Simulation summary

hybrid DFT (HSE06) predicts that a C-for-Si substitution adjacent to a B-for-Si substitution (C<sub>Si</sub>–B<sub>Si</sub>) in quartz (silicon dioxide) in P3<sub>2</sub>21 (charge 0, spin 1/2, about C1 symmetry, nucleus: O with 2 Si at 1.60 to 1.62 Å, 2.55 Å from the atom with the most spin) has a p-orbital spin population in the atom's PAW sphere of 0.022 electrons.